{"formula": "RbGdTi2O6", "sg": "Cmc21", "xc": "a learned potential, harmonic, on a structure that the potential relaxed and DFT didn't", "lowest Γ-point optical phonon frequency from a machine-learned potential (negative if imaginary) [1/cm]": 84, "highest Γ-point phonon frequency without LO-TO splitting (machine-learning potential) [1/cm]": 827, "lowest cell-doubling zone-boundary phonon frequency (MLIP, imaginary modes shown as negative) [1/cm]": 66, "largest imaginary phonon frequency from a machine-learning potential (given as negative, 0 if none) [1/cm]": 0, "upper limit of the phonon spectrum predicted by an ML potential [1/cm]": 864, "mean phonon frequency ⟨ω⟩ (MLIP) [1/cm]": 341}